Computed values

Compound & Space group & Functional & Drude plasma frequency [eV] & rms Fermi velocity ⟨v_F²⟩^(1/2) [×10⁵ m/s] & ρ_0 × λ [×10⁻¹⁶ Ω m²] & min. plasma freq. [eV] & Plasma frequency along the direction where it is highest [eV] & ρλ along the most favorable axis [×10⁻¹⁶ Ω m²] \\
\hline
ScPd₆Au₅ & #71 & r2SCAN meta-GGA & 4.29 & 6.62 & 18.9 & 3.90 & 4.56 & 16.7 \\
BaAg₂Au₉ & #166 & r2SCAN meta-GGA & 4.95 & 8.64 & 18.1 & 4.66 & 5.48 & 14.8 \\